First-principles data

Formula, Symmetry, Case, Method, Result, measured
LiF2H, R-3m, -1% biaxial strain in the (0001) plane, SCAN, volume 8.0 Å³/atom, -
Cd2HfGeO6, R3, -, PBE+rVV10L, mean electron mass 0.28 m_e, -
vanadium difluoride, P4_2/mnm, +1% (001) biaxial strain, revPBE+U, mean electron mass 0.54 m_e, -
diamond-cubic germanium, -, -, CHGNet 0.3.0 (machine-learned potential), shear modulus (Hill average) 4.31 GPa; Young's modulus (Hill average) 12.60 GPa; elastic constant C11 61.11 GPa; elastic constant C12 49.94 GPa; elastic constant C44 3.63 GPa; Poisson's ratio (Hill average) 0.461, "shear modulus 55 GPa (polycrystal, 298 K), Young's modulus 128 GPa, C11 129 GPa (cubic, single crystal, 298 K), C12 48.3 GPa (single crystal, 298 K, adiabatic), C44 67 GPa (cubic, single crystal, 298 K, adiabatic), Poisson's ratio 0.28"